Calculated properties

We ran LAK on r2SCAN geometries on a Ga atom (bonded to 4 O at 1.85 to 1.88 Å) in amorphous In-Ga-Zn oxide (In:Ga:Zn = 1:2:1) (defect-free, quenched sample 2) (remark: such values missed their lab check; a learned potential made the glass) and found that its ⁷¹Ga NMR quadrupolar coupling parameter C_Q is -5.9 MHz.